UO2(OH)2·H2O (Pnc2), element: H by r²SCAN+rVV10 -> principal EFG component V_zz at H 3.62 10²¹ V/m², hydrogen quadrupole asymmetry parameter 0.08, ²H QCC 0.25 MHz, ²H NQR frequency ν_+ 0.193 MHz